single Ru adatom on Si-substituted Co(0001) (Si in 1/4 of the top layer) by RPBE (remark: the added element's arrangement is assumed) -> nearest-neighbor Co distance at the saddle point of the minimum-barrier hop 2.33 Å, hTS of the easiest hop (zero at the clean surface's outermost atom) 1.80 Å, Bader charge at the transition state for the most favourable hop -0.04 e, magnitude of the adatom's Hirshfeld magnetic moment (spin only) at the easiest hop's transition state 2.24 μB